DFT results

crystal  system  functional  remark  distance from Ru to its nearest bonded H neighbour [Å]  length of the longest ruthenium–hydrogen bond [Å]  smallest bonded Ru–Ru distance [Å]  largest bond length d(Ru–Ru) [Å]
Ru(0001), with a full layer of H in fcc hollows  surface Ru atom (bonded to 4 H and 9 Ru; 0.1 Å above the adsorbate-free surface's top heavy atom) beside intact adsorbed O3, coverage 0.99 per nm²  r2SCAN+rVV10  at best metastable, as a reacted form is lower; a bond of the surface opens  1.59  1.80  2.68  2.75